First-principles data

According to DFT-r2SCAN, near-interfacial V_O defect containing 2 added H atoms, a-SiO2 on a-InGaZnO4 (a-SiO2 side of interface 1, d = 5.6 Å) (remark: one site in one model; the passivant doesn't stay bonded at the defect; includes a wider rearrangement of the stack; an unsure charge correction; not checked against measurements) has an Eb relative to 2 free H atoms (positive if bound), EF at the VBM of a-InGaZnO4 of 8.86 eV, an EB (positive = exothermic binding) from 2 atomic H, midgap EF in a-InGaZnO4 of 7.35 eV and a total binding energy with respect to 2 isolated H atoms (positive = stable), Fermi level at the a-InGaZnO4 conduction band edge of 5.84 eV.
According to HISS, near-interfacial V_O defect containing 2 added H atoms, a-Al2O3 on a-InGaZnO4 (a-InGaZnO4 side of interface 2, d = 6.6 Å) (remark: one site in one model; a lower structure may be missing; includes a wider rearrangement of the stack; not checked against measurements) has a binding energy of 2 H relative to free atoms (positive = bound), in charge state +2 before and after of 5.89 eV.